RhLi2H3 (Cmmm, #65) | DFT-r2SCAN | shear elastic modulus: 58 GPa | Young modulus: 144 GPa
NiHo2Ge6 (Amm2, #38) | DFT-r2SCAN | shear elastic modulus: 64 GPa | Young modulus: 157 GPa
Ni2MgO3 (Immm, #71) | r²SCAN+U | shear elastic modulus: 117 GPa | Young modulus: 294 GPa
Zn2AgKAs2Se6 (I222, #23) | DFT-r2SCAN | shear elastic modulus: 14 GPa | Young modulus: 36 GPa
PtCsTe (Pnma, #62) | DFT-r2SCAN | shear elastic modulus: 8 GPa | Young modulus: 21 GPa
AgK3 (C2/m, #12) | DFT-r2SCAN | shear elastic modulus: 2 GPa | Young modulus: 6 GPa
ordered NiGe0.25Si1.75 (P-43m, #215) | DFT-r2SCAN | shear elastic modulus: 55 GPa | Young modulus: 149 GPa
Ag2BeSnS4 (I-42m) | DFT-r2SCAN | shear elastic modulus: 22 GPa | Young modulus: 60 GPa
Sc6As5Se (C2/m, #12) | DFT-r2SCAN | shear elastic modulus: 64 GPa | Young modulus: 155 GPa
HfMgCu2O4 (C2/m, #12) | r²SCAN+U | shear elastic modulus: 46 GPa | Young modulus: 124 GPa
GeIr2Te3 (P21, #4) | r²SCAN+rVV10 | shear elastic modulus: 90 GPa | Young modulus: 223 GPa
Fe3Mn4ZnN8 (P-4m2, #115) | DFT-r2SCAN | shear elastic modulus: 54 GPa | Young modulus: 146 GPa
Al2Ca3Ge3O12 (I41/acd, #142) | DFT-r2SCAN | shear elastic modulus: 95 GPa | Young modulus: 239 GPa
GaIn3SeS3 (Pm, #6) | r²SCAN+rVV10 | shear elastic modulus: 23 GPa | Young modulus: 55 GPa
MoBa3N3 (P63/m, #176) | DFT-r2SCAN | shear elastic modulus: 21 GPa | Young modulus: 54 GPa
Ba2LaAgHf4O12 (Pm) | DFT-r2SCAN | shear elastic modulus: 85 GPa | Young modulus: 218 GPa
InNb2Ti2Zr (P4mm, #99) | DFT-r2SCAN | shear elastic modulus: 29 GPa | Young modulus: 80 GPa
Zr2Sc (Cmcm, #63) | DFT-r2SCAN | shear elastic modulus: 35 GPa | Young modulus: 91 GPa
In3O3N (R3m, #160) | DFT-r2SCAN | shear elastic modulus: 49 GPa | Young modulus: 132 GPa
ordered Hf0.5Ti0.5O (Imm2, #44) | r²SCAN+U | shear elastic modulus: 168 GPa | Young modulus: 407 GPa
Sr2Se7O16 (P1, #1) | DFT-PBEsol | shear elastic modulus: 10 GPa | Young modulus: 23 GPa
CuPdAl2O4 (R-3m) | DFT-r2SCAN | shear elastic modulus: 94 GPa | Young modulus: 244 GPa
AlCu3Li8Si4 (P-43m, #215) | DFT-r2SCAN | shear elastic modulus: 59 GPa | Young modulus: 139 GPa
KIrSe2 (R-3m) | r²SCAN+rVV10 | shear elastic modulus: 38 GPa | Young modulus: 95 GPa
Be2Zr5ScB10 (P2/m, #10) | DFT-r2SCAN | shear elastic modulus: 209 GPa | Young modulus: 472 GPa
TiLiO2 (Pmc21, #26) | DFT-r2SCAN | shear elastic modulus: 85 GPa | Young modulus: 210 GPa
LuInN2 (R-3m) | r²SCAN+rVV10 | shear elastic modulus: 107 GPa | Young modulus: 270 GPa
AgNa5P6O18 (P1, #1) | r²SCAN+rVV10 | shear elastic modulus: 20 GPa | Young modulus: 54 GPa
Gd2O3 (Ia-3) | DFT-r2SCAN | shear elastic modulus: 59 GPa | Young modulus: 155 GPa; vs measured: shear modulus 55 GPa (cubic, 293 K), Young's modulus 124 GPa (293 K)
GaCoV6 (P4/mmm, #123) | DFT-r2SCAN | shear elastic modulus: 69 GPa | Young modulus: 173 GPa
BeLiAs (P4/nmm, #129) | DFT-r2SCAN | shear elastic modulus: 38 GPa | Young modulus: 93 GPa
Sc6Mg2Zn (I4/mmm) | DFT (LDA) | shear elastic modulus: 27 GPa | Young modulus: 70 GPa